Calculated properties

compound, case, theory, remark, result
EtSH adsorbed on bare wurtzite ZnO(10-10), "coverage 0.75 per nm², reacted: split into C2H5S (on Zn) and H (on O), 1 S-H bond opened", rev-vdW-DF2//r2SCAN+rVV10, not checked against measurements; other products may be lower, reactive adsorption energy from the gas (negative if exothermic) -1.54 eV
aqueous cleavage of the Sn-O bond of Sn(OH)3-OSn(OH)2CH3 (a cluster model of a tin-oxo resist) by F⁻, "3 added explicit waters, c(etchant) = 1 mol/L, via initial addition of the new group to the metal", r2SCAN-D4/SMD//B3LYP-D4, "this method missed its lab check; the change with temperature is unreliable; the metal has fewer neighbors than in many solids, so may react far more easily than its film; the metal may hold too few waters; ωB97M-V's barriers on metals are below measured ones; forms with a further bridge, which can be much lower, were left out", "log10 of the Eyring rate per bond in s⁻¹ (80 °C, 1 mol/L of etchant) 5.4"